DFT results

Task: estimate the rVV10 result for an atomically thin sheet of GeTe in P3m1 (3L).
Answer: cleaving energy 0.49 J m⁻²

Q: What does DFT-r2SCAN give for a (311) slab of PtGe2 in Fm-3m (9.0 Å thick)?
A: The WF is 4.81 eV.